WNbC (P-3m1)
functional: WC
N(E) within ~0.2 eV of EF: 0.392 states/eV per atom

VIr (Pmma), cell parameters taken from CrIr
functional: vdW-DF3-opt1
N(E) within ~0.2 eV of EF: 1.228 states/eV per atom
average vF: 3.051 10⁵ m/s

ZrAl₂ (P6/mmm), -1.5% [11̄00] uniaxial strain
functional: DFT-HSE06
N(E) within ~0.2 eV of EF: 0.292 states/eV per atom
average vF: 8.160 10⁵ m/s
elastic strain energy: 2.282 meV atom⁻¹
uniaxial stress (tension positive): -2.705 GPa

Ni₂AuCd (P4/mmm), -0.5% [100] uniaxial strain
functional: DFT-PBEsol
N(E) within ~0.2 eV of EF: 1.012 states/eV per atom
average vF: 2.828 10⁵ m/s
elastic strain energy: 0.157 meV atom⁻¹
uniaxial stress (tension positive): -0.374 GPa

Ni₂PdSn (Cmcm)
functional: DFT-HSE06
N(E) within ~0.2 eV of EF: 0.307 states/eV per atom

Ni₄Au (R3̄m), 2 GPa
functional: DFT-PBEsol
N(E) within ~0.2 eV of EF: 1.521 states/eV per atom
spin polarization near EF: -75.83 %
highest spin magnetic moment among all atomic sites: 0.682 μB

β-MnB, (100)-plane biaxial strain: -1%
functional: r²SCAN+rVV10
N(E) within ~0.2 eV of EF: 0.217 states/eV per atom
spin polarization near EF: -18.67 %
highest spin magnetic moment among all atomic sites: 2.217 μB

WSeTe (C2/m), (100)-plane biaxial strain: -3%
functional: vdW-DF-cx
N(E) within ~0.2 eV of EF: 0.297 states/eV per atom
elastic strain energy: 26.75 meV atom⁻¹
average in-plane stress (tensile positive): -6.216 GPa